At the r2SCAN level, intermetallic MgFe<sub>9</sub>Ga<sub>2</sub> (P-3m1) shows a modulus of elasticity in shear of 44 GPa and a Young modulus of 121 GPa.
At the r2SCAN level, Mn3IrCu4 (R-3m) shows a modulus of elasticity in shear of 72 GPa and a Young modulus of 185 GPa.
According to r2SCAN, the lutetium indium fluoride LuInF<sub>6</sub> (Fm-3m) has a modulus of elasticity in shear of 36 GPa and a Young modulus of 95 GPa.
At the PBEsol level, intermetallic MgAu<sub>3</sub>Al<sub>5</sub> (Imm2) shows a modulus of elasticity in shear of 36 GPa and a Young modulus of 97 GPa.
At the r2SCAN level, Ti2VN3 (Immm) shows a modulus of elasticity in shear of 187 GPa and a Young modulus of 459 GPa.
At the r2SCAN level, the manganese palladium hydride MnPd<sub>4</sub>H (C222) shows a modulus of elasticity in shear of 43 GPa and a Young modulus of 119 GPa.
At the r2SCAN level, the cobalt chromium telluride CoCr<sub>3</sub>Te<sub>6</sub> (P-31m) shows a modulus of elasticity in shear of 27 GPa and a Young modulus of 67 GPa.
According to PBEsol, intermetallic FePd<sub>2</sub>Be<sub>3</sub> (P4/mmm) has a modulus of elasticity in shear of 102 GPa and a Young modulus of 260 GPa.